Calculated properties

Pd3Tl2Se2 (R-3m), r2SCAN structure | DFT-r2SCAN | ballistic-limit conductance per cross-sectional area, current crossing the (0001) plane 0.327 ×10¹⁵ S/m² | ballistic-limit conductance per cross-sectional area, current crossing the (101̄0) plane 0.341 ×10¹⁵ S/m² | ballistic-limit conductance per cross-sectional area, current crossing the (112̄0) plane 0.345 ×10¹⁵ S/m² | ballistic-limit conductance per cross-sectional area, current crossing the (101̄1) plane 0.325 ×10¹⁵ S/m²
ZrPd (Cmcm), r2SCAN structure, axes a < c < b | DFT-PBEsol (remark: the lattice has imaginary phonons at 295 K in one or more functionals) | ballistic-limit conductance per cross-sectional area, current crossing the (111) plane 0.467 ×10¹⁵ S/m²
BaCu4As2 (R-3m), r2SCAN structure | DFT-r2SCAN | ballistic-limit conductance per cross-sectional area, current crossing the (0001) plane 0.183 ×10¹⁵ S/m² | ballistic-limit conductance per cross-sectional area, current crossing the (101̄0) plane 0.244 ×10¹⁵ S/m² | ballistic-limit conductance per cross-sectional area, current crossing the (112̄0) plane 0.241 ×10¹⁵ S/m² | ballistic-limit conductance per cross-sectional area, current crossing the (101̄1) plane 0.245 ×10¹⁵ S/m²
orthorhombic Lu₂Ir₃Si₅ (Ibam, no. 72), r2SCAN structure, axes c < a < b | DFT-HSE06 | ballistic-limit conductance per cross-sectional area, current crossing the (111) plane 0.271 ×10¹⁵ S/m²
hexagonal LaRhSn (P6̄2m, no. 189), r2SCAN structure | DFT-PBEsol | ballistic-limit conductance per cross-sectional area, current crossing the (0001) plane 0.400 ×10¹⁵ S/m² | ballistic-limit conductance per cross-sectional area, current crossing the (101̄0) plane 0.344 ×10¹⁵ S/m² | ballistic-limit conductance per cross-sectional area, current crossing the (112̄0) plane 0.347 ×10¹⁵ S/m² | ballistic-limit conductance per cross-sectional area, current crossing the (101̄1) plane 0.375 ×10¹⁵ S/m²
Ag2BiO3 (Pnna), r2SCAN structure, axes a < b < c | r²SCAN with spin–orbit coupling (remark: its Fermi surface is small, so slight doping could change this greatly) | ballistic-limit conductance per cross-sectional area, current crossing the (001) plane 0.0220 ×10¹⁵ S/m² | ballistic-limit conductance per cross-sectional area, current crossing the (100) plane 0.0266 ×10¹⁵ S/m² | ballistic-limit conductance per cross-sectional area, current crossing the (010) plane 0.0568 ×10¹⁵ S/m² | ballistic-limit conductance per cross-sectional area, current crossing the (110) plane 0.0416 ×10¹⁵ S/m² | ballistic-limit conductance per cross-sectional area, current crossing the (101) plane 0.0276 ×10¹⁵ S/m² | ballistic-limit conductance per cross-sectional area, current crossing the (011) plane 0.0495 ×10¹⁵ S/m²
orthorhombic ZrCoP (Pnma, no. 62), r2SCAN structure, axes b < a < c | r²SCAN with spin–orbit coupling | ballistic-limit conductance per cross-sectional area, current crossing the (111) plane 0.0655 ×10¹⁵ S/m²
hexagonal Zr₄Al₃ (P6/mmm, no. 191) | DFT-HSE06 (remark: not checked against measurements) | ballistic-limit conductance per cross-sectional area, current crossing the (0001) plane 0.464 ×10¹⁵ S/m² | ballistic-limit conductance per cross-sectional area, current crossing the (101̄0) plane 0.284 ×10¹⁵ S/m² | ballistic-limit conductance per cross-sectional area, current crossing the (112̄0) plane 0.282 ×10¹⁵ S/m² | ballistic-limit conductance per cross-sectional area, current crossing the (101̄1) plane 0.432 ×10¹⁵ S/m² | average Sharvin conductance per unit area over all plane orientations 0.388 ×10¹⁵ S/m²
cubic Cu₃AsS₄ (P4̄3m, no. 215), r2SCAN structure | DFT-PBEsol | ballistic-limit conductance per cross-sectional area, current crossing the (001) plane 0.217 ×10¹⁵ S/m² | ballistic-limit conductance per cross-sectional area, current crossing the (110) plane 0.219 ×10¹⁵ S/m² | ballistic-limit conductance per cross-sectional area, current crossing the (111) plane 0.215 ×10¹⁵ S/m²
cubic MgIn₃ (Pm3̄m, no. 221), r2SCAN structure | DFT-r2SCAN | ballistic-limit conductance per cross-sectional area, current crossing the (001) plane 0.767 ×10¹⁵ S/m² | ballistic-limit conductance per cross-sectional area, current crossing the (110) plane 0.782 ×10¹⁵ S/m² | ballistic-limit conductance per cross-sectional area, current crossing the (111) plane 0.764 ×10¹⁵ S/m²
Ta3Be2 (P4/mbm), r2SCAN structure | DFT-HSE06 | ballistic-limit conductance per cross-sectional area, current crossing the (001) plane 0.961 ×10¹⁵ S/m² | ballistic-limit conductance per cross-sectional area, current crossing the (100) plane 0.677 ×10¹⁵ S/m² | ballistic-limit conductance per cross-sectional area, current crossing the (110) plane 0.661 ×10¹⁵ S/m² | ballistic-limit conductance per cross-sectional area, current crossing the (101) plane 0.917 ×10¹⁵ S/m² | ballistic-limit conductance per cross-sectional area, current crossing the (111) plane 0.880 ×10¹⁵ S/m²
orthorhombic La₃B₂N₄ (Immm, no. 71), r2SCAN structure, axes a < b < c | DFT-HSE06 | ballistic-limit conductance per cross-sectional area, current crossing the (001) plane 0.122 ×10¹⁵ S/m² | ballistic-limit conductance per cross-sectional area, current crossing the (100) plane 0.214 ×10¹⁵ S/m² | ballistic-limit conductance per cross-sectional area, current crossing the (010) plane 0.171 ×10¹⁵ S/m² | ballistic-limit conductance per cross-sectional area, current crossing the (110) plane 0.195 ×10¹⁵ S/m² | ballistic-limit conductance per cross-sectional area, current crossing the (101) plane 0.205 ×10¹⁵ S/m² | ballistic-limit conductance per cross-sectional area, current crossing the (011) plane 0.159 ×10¹⁵ S/m²
β-ditantalum hydride (C222, no. 21), r2SCAN structure, axes a < b < c | DFT-HSE06 | ballistic-limit conductance per cross-sectional area, current crossing the (001) plane 0.725 ×10¹⁵ S/m² | ballistic-limit conductance per cross-sectional area, current crossing the (100) plane 0.888 ×10¹⁵ S/m² | ballistic-limit conductance per cross-sectional area, current crossing the (010) plane 0.738 ×10¹⁵ S/m² | ballistic-limit conductance per cross-sectional area, current crossing the (110) plane 0.819 ×10¹⁵ S/m² | ballistic-limit conductance per cross-sectional area, current crossing the (101) plane 0.828 ×10¹⁵ S/m² | ballistic-limit conductance per cross-sectional area, current crossing the (011) plane 0.783 ×10¹⁵ S/m²
orthorhombic Pd₃Te₂ (Cmcm, no. 63), r2SCAN structure, axes a < c < b | DFT-PBEsol | ballistic-limit conductance per cross-sectional area, current crossing the (111) plane 0.624 ×10¹⁵ S/m²
hexagonal TiReSi (P6̄2m, no. 189), r2SCAN structure | DFT-PBEsol | ballistic-limit conductance per cross-sectional area, current crossing the (0001) plane 0.302 ×10¹⁵ S/m² | ballistic-limit conductance per cross-sectional area, current crossing the (101̄0) plane 0.137 ×10¹⁵ S/m² | ballistic-limit conductance per cross-sectional area, current crossing the (112̄0) plane 0.141 ×10¹⁵ S/m² | ballistic-limit conductance per cross-sectional area, current crossing the (101̄1) plane 0.277 ×10¹⁵ S/m²
nickeline (NiAs) (P63/mmc) | r²SCAN with spin–orbit coupling (remark: not checked against measurements; the lattice has imaginary phonons at 295 K in one or more functionals) | ballistic-limit conductance per cross-sectional area, current crossing the (0001) plane 0.986 ×10¹⁵ S/m² | ballistic-limit conductance per cross-sectional area, current crossing the (101̄0) plane 0.852 ×10¹⁵ S/m² | ballistic-limit conductance per cross-sectional area, current crossing the (112̄0) plane 0.879 ×10¹⁵ S/m² | ballistic-limit conductance per cross-sectional area, current crossing the (101̄1) plane 0.872 ×10¹⁵ S/m² | average Sharvin conductance per unit area over all plane orientations 0.878 ×10¹⁵ S/m²
tetragonal ZrCuSi₂ (P4/nmm, no. 129), r2SCAN structure | DFT-HSE06 | ballistic-limit conductance per cross-sectional area, current crossing the (001) plane 0.368 ×10¹⁵ S/m² | ballistic-limit conductance per cross-sectional area, current crossing the (100) plane 0.549 ×10¹⁵ S/m² | ballistic-limit conductance per cross-sectional area, current crossing the (110) plane 0.499 ×10¹⁵ S/m² | ballistic-limit conductance per cross-sectional area, current crossing the (101) plane 0.539 ×10¹⁵ S/m² | ballistic-limit conductance per cross-sectional area, current crossing the (111) plane 0.501 ×10¹⁵ S/m²
orthorhombic SrPdTl₂ (Cmcm, no. 63), r2SCAN structure, axes a < c < b | r²SCAN with spin–orbit coupling | ballistic-limit conductance per cross-sectional area, current crossing the (001) plane 0.336 ×10¹⁵ S/m² | ballistic-limit conductance per cross-sectional area, current crossing the (100) plane 0.485 ×10¹⁵ S/m² | ballistic-limit conductance per cross-sectional area, current crossing the (010) plane 0.297 ×10¹⁵ S/m² | ballistic-limit conductance per cross-sectional area, current crossing the (110) plane 0.462 ×10¹⁵ S/m² | ballistic-limit conductance per cross-sectional area, current crossing the (101) plane 0.455 ×10¹⁵ S/m² | ballistic-limit conductance per cross-sectional area, current crossing the (011) plane 0.350 ×10¹⁵ S/m²
hexagonal PtPb (P6₃/mmc, no. 194) | DFT-r2SCAN (remark: not checked against measurements) | ballistic-limit conductance per cross-sectional area, current crossing the (0001) plane 0.590 ×10¹⁵ S/m² | ballistic-limit conductance per cross-sectional area, current crossing the (101̄0) plane 0.819 ×10¹⁵ S/m² | ballistic-limit conductance per cross-sectional area, current crossing the (112̄0) plane 0.813 ×10¹⁵ S/m² | ballistic-limit conductance per cross-sectional area, current crossing the (101̄1) plane 0.741 ×10¹⁵ S/m² | average Sharvin conductance per unit area over all plane orientations 0.736 ×10¹⁵ S/m²
orthorhombic La₂Ir₃Ge₅ (Ibam, no. 72), r2SCAN structure, axes c < a < b | DFT-r2SCAN | ballistic-limit conductance per cross-sectional area, current crossing the (001) plane 0.236 ×10¹⁵ S/m² | ballistic-limit conductance per cross-sectional area, current crossing the (100) plane 0.207 ×10¹⁵ S/m² | ballistic-limit conductance per cross-sectional area, current crossing the (010) plane 0.213 ×10¹⁵ S/m² | ballistic-limit conductance per cross-sectional area, current crossing the (110) plane 0.223 ×10¹⁵ S/m² | ballistic-limit conductance per cross-sectional area, current crossing the (101) plane 0.230 ×10¹⁵ S/m² | ballistic-limit conductance per cross-sectional area, current crossing the (011) plane 0.239 ×10¹⁵ S/m²
titanium nitride (TiN), r2SCAN structure | DFT-PBEsol | ballistic-limit conductance per cross-sectional area, current crossing the (001) plane 1.12 ×10¹⁵ S/m² | ballistic-limit conductance per cross-sectional area, current crossing the (110) plane 1.26 ×10¹⁵ S/m² | ballistic-limit conductance per cross-sectional area, current crossing the (111) plane 1.32 ×10¹⁵ S/m²
AuCu3-type YIn₃ | r²SCAN with spin–orbit coupling (remark: not checked against measurements) | ballistic-limit conductance per cross-sectional area, current crossing the (001) plane 0.657 ×10¹⁵ S/m² | ballistic-limit conductance per cross-sectional area, current crossing the (110) plane 0.657 ×10¹⁵ S/m² | ballistic-limit conductance per cross-sectional area, current crossing the (111) plane 0.645 ×10¹⁵ S/m² | average Sharvin conductance per unit area over all plane orientations 0.658 ×10¹⁵ S/m²
orthorhombic La₂Zn₃Ge₆ (Cmcm, no. 63), r2SCAN structure, axes c < a < b | DFT-HSE06 | ballistic-limit conductance per cross-sectional area, current crossing the (111) plane 0.187 ×10¹⁵ S/m²
W3NiB3 (Cmcm), r2SCAN structure, axes a < b < c | r²SCAN with spin–orbit coupling | ballistic-limit conductance per cross-sectional area, current crossing the (001) plane 0.420 ×10¹⁵ S/m² | ballistic-limit conductance per cross-sectional area, current crossing the (100) plane 0.458 ×10¹⁵ S/m² | ballistic-limit conductance per cross-sectional area, current crossing the (010) plane 0.494 ×10¹⁵ S/m² | ballistic-limit conductance per cross-sectional area, current crossing the (110) plane 0.465 ×10¹⁵ S/m² | ballistic-limit conductance per cross-sectional area, current crossing the (101) plane 0.454 ×10¹⁵ S/m² | ballistic-limit conductance per cross-sectional area, current crossing the (011) plane 0.488 ×10¹⁵ S/m²
tetragonal niobium tetratelluride (NbTe₄) (P4/mcc, no. 124), r2SCAN structure | r²SCAN with spin–orbit coupling (remark: without dispersion, so weakly bound layers or chains may lie too far apart) | ballistic-limit conductance per cross-sectional area, current crossing the (001) plane 0.245 ×10¹⁵ S/m² | ballistic-limit conductance per cross-sectional area, current crossing the (100) plane 0.111 ×10¹⁵ S/m² | ballistic-limit conductance per cross-sectional area, current crossing the (110) plane 0.112 ×10¹⁵ S/m² | ballistic-limit conductance per cross-sectional area, current crossing the (101) plane 0.200 ×10¹⁵ S/m² | ballistic-limit conductance per cross-sectional area, current crossing the (111) plane 0.174 ×10¹⁵ S/m²
tetragonal Pd₈In₂Se (P4/mmm, no. 123), r2SCAN structure | LAK | ballistic-limit conductance per cross-sectional area, current crossing the (001) plane 0.202 ×10¹⁵ S/m² | ballistic-limit conductance per cross-sectional area, current crossing the (100) plane 0.329 ×10¹⁵ S/m² | ballistic-limit conductance per cross-sectional area, current crossing the (110) plane 0.323 ×10¹⁵ S/m² | ballistic-limit conductance per cross-sectional area, current crossing the (101) plane 0.322 ×10¹⁵ S/m² | ballistic-limit conductance per cross-sectional area, current crossing the (111) plane 0.323 ×10¹⁵ S/m²
HfBi2 (Pnnm), r2SCAN structure, axes c < a < b | DFT-PBEsol (remark: without dispersion, so weakly bound layers or chains may lie too far apart) | ballistic-limit conductance per cross-sectional area, current crossing the (111) plane 0.122 ×10¹⁵ S/m²
YPtSn (Pnma), r2SCAN structure, axes b < a < c | r²SCAN with spin–orbit coupling | ballistic-limit conductance per cross-sectional area, current crossing the (111) plane 0.429 ×10¹⁵ S/m²
tetragonal Zr₂Ni₂Sn (P4₂/mnm, no. 136), r2SCAN structure | DFT-PBEsol | ballistic-limit conductance per cross-sectional area, current crossing the (001) plane 0.387 ×10¹⁵ S/m² | ballistic-limit conductance per cross-sectional area, current crossing the (100) plane 0.286 ×10¹⁵ S/m² | ballistic-limit conductance per cross-sectional area, current crossing the (110) plane 0.272 ×10¹⁵ S/m² | ballistic-limit conductance per cross-sectional area, current crossing the (101) plane 0.347 ×10¹⁵ S/m² | ballistic-limit conductance per cross-sectional area, current crossing the (111) plane 0.332 ×10¹⁵ S/m²
tetragonal TlCu₂S₂ (I4/mmm, no. 139), r2SCAN structure | DFT-PBEsol | ballistic-limit conductance per cross-sectional area, current crossing the (001) plane 0.195 ×10¹⁵ S/m² | ballistic-limit conductance per cross-sectional area, current crossing the (100) plane 0.427 ×10¹⁵ S/m² | ballistic-limit conductance per cross-sectional area, current crossing the (110) plane 0.416 ×10¹⁵ S/m² | ballistic-limit conductance per cross-sectional area, current crossing the (101) plane 0.415 ×10¹⁵ S/m² | ballistic-limit conductance per cross-sectional area, current crossing the (111) plane 0.413 ×10¹⁵ S/m²
cubic LiRuIn₂ (Fm3̄m, no. 225) | DFT-HSE06 (remark: not checked against measurements) | ballistic-limit conductance per cross-sectional area, current crossing the (001) plane 0.783 ×10¹⁵ S/m² | ballistic-limit conductance per cross-sectional area, current crossing the (110) plane 0.768 ×10¹⁵ S/m² | ballistic-limit conductance per cross-sectional area, current crossing the (111) plane 0.755 ×10¹⁵ S/m² | average Sharvin conductance per unit area over all plane orientations 0.771 ×10¹⁵ S/m²
tetragonal ZrCuSiP (P4/nmm, no. 129), r2SCAN structure | DFT-HSE06 | ballistic-limit conductance per cross-sectional area, current crossing the (001) plane 0.135 ×10¹⁵ S/m² | ballistic-limit conductance per cross-sectional area, current crossing the (100) plane 0.270 ×10¹⁵ S/m² | ballistic-limit conductance per cross-sectional area, current crossing the (110) plane 0.238 ×10¹⁵ S/m² | ballistic-limit conductance per cross-sectional area, current crossing the (101) plane 0.258 ×10¹⁵ S/m² | ballistic-limit conductance per cross-sectional area, current crossing the (111) plane 0.233 ×10¹⁵ S/m²